crystal; space group; case; functional; remark; γ_surf [J/m²]
MnFeSi; Pnma, no. 62; (012) surface; DFT-r2SCAN; -; 2.08
calcium dioxide; I4/mcm, no. 140; (201) surface; r²SCAN+rVV10; -; 1.35
PtZn3; Pm-3m; (211) surface; DFT-r2SCAN; -; 1.17
TaNbO₅; P-1, no. 2; (001) surface; r²SCAN+rVV10; -; 1.22
Zr₃V₂Si₃C; P6₃/mcm, no. 193; (11-20) surface; DFT-r2SCAN; -; 2.20
BiW2S4Cl3; P312; (10-13) surface; DFT-r2SCAN; may be polar; 0.43
ZrIrPt₂; P4/mmm, no. 123; (221) surface; DFT-r2SCAN; -; 2.45
CuMgZnAlS₄; I-4, no. 82; (110) surface; DFT-r2SCAN; -; 0.64